Computed values

When O in place of one Si atom 2.3 Å below the Mo/Si-terminated tetragonal MoSi2(110) surface is calculated with r2SCAN+rVV10 on rescaled rev-vdW-DF2 geometries (remark: the same calculation in rev-vdW-DF2 missed its lab check on pure metals), the O_Si defect formation energy with chemical potentials from gas-phase H2O minus H2 for O and the elemental solid for Si is 3.64 eV and the seg. energy (ref. like site at depth 4.5 Å, negative favors this site) is -0.27 eV.